We ran HSE12s on the lithium chloride(11-20) surface [P63/mmc] (film thickness 10.6 Å) and found that its E_vac − E_VBM is 9.01 eV.

When Mg on the Zn site (6-fold site) in CaZn2 [P63/mmc] (1 out of 24) is calculated with LDA, the electronic density of states near the Fermi level (within about 0.4 eV) is 0.484 states/eV per atom.

When the (110) surface of Pd4AgO8 [C2/m] (5.2 Å film) is calculated with HSE06, the electronic density of states near the Fermi level (within about 0.2 eV) is 0.332 states/eV per atom.

When the (0001) surface of NiSn3 [P63/m] (7.9 Å film) is calculated with TM (remark: doubtful: it includes the strain energy of another functional's geometry), the E_surf is 0.84 J m⁻².

We ran r2SCAN on H on the F site in a sheet of ZrP2O6F2 (1 out of 6) (remark: doubtful) and found that its E_vac − E_VBM is 7.85 eV.

When the (11-20) surface of SrAuP [P-6m2] (8.5 Å film) is calculated with PBEsol, the E_surf is 0.90 J m⁻².

When BaSr2Ti3O9 [P-3m1] is calculated with HSE03, the calculated widest DOS gap near the Fermi level E_F is 2.950 eV and the calculated energy gap between occupied and unoccupied states is 2.950 eV.

We ran r2SCAN on the MgCdSTe(11-20) surface [R3m] (film thickness 6.5 Å) and found that its E_surf is 0.37 J m⁻².

We ran SOGGA on InSnBi [I4mm] (remark: doubtful: it includes the strain energy of another functional's geometry) and found that its formation energy per atom is 0.00 eV per atom.

When Se substituting for Br in CsBeBr3 [R3m] (1 in 27) is calculated with r2SCAN+D3(BJ)-ATM, the substitutional energy is 2.63 eV.

We ran r2SCAN on Ta on the Ti site (next to 8 Ir and 4 Ti) in Ti5MnIr6 [P2/m] (1 out of 10) (remark: not the ground state) and found that its electronic density of states near the Fermi level (within about 0.4 eV) is 0.625 states/eV per atom, its spin polarization ratio near the Fermi energy is -6.90 %, its net spin magnetisation per cell is 8.69 μ_B and its largest single-site spin moment (m_max) is 3.978 μ_B.

We ran r2SCAN on cubic titanium trialuminide and found that its electronic density of states near the Fermi level (within about 0.4 eV) is 0.526 states/eV per atom.

When S on the O site (next to 2 Ga and 1 Ge) in alpha-Ga4GeO8 [C2/m] (6.25% S substitution) is calculated with r2SCAN, the calculated widest DOS gap near the Fermi level E_F is 2.248 eV and the calculated energy gap between occupied and unoccupied states is 2.248 eV.

We ran PET-OMat-S (machine-learned potential) on a neutral vacancy on the Cu sublattice (site 1 of 2) in Cu3Sn [I4/mmm] (in the tin-rich limit, using a cell of 32 atoms) and found that its formation energy is 0.27 eV.

When the (11-20) surface of Na2Ta2SeS3 [P3m1] (8.5 Å film) is calculated with PET-OMAD-S (machine-learned potential), the E_surf is 1.16 J m⁻².

We ran PBEsol on the (110) surface of Hf2MoPtSi2 [Pmc21] (10.1 Å film) and found that its workfunction is 4.72 eV.